DFT results

monolayer H-MoTe2 on a polar monolayer of α-In2Se3-type Ga2S3, 1×1 on 1×1 cells, the polar layer strained to fit, the polar layer's dipole away from H-MoTe2, which lies on its sixfold side / rev-vdW-DF2 (remark: not checked against measurements) / valence band edge of H-MoTe2 relative to the vacuum below the polar layer: -3.892 eV / conduction band offset (H-MoTe2's edge minus the polar layer's): 0.896 eV / conduction band edge of H-MoTe2 relative to the vacuum below the polar layer: -2.726 eV